Calculated properties

According to HSE, LuScV₂O₈ [I4̄] (remark: doubtful) has a hole effective mass (harmonic mean over directions) of 2.013 mₑ.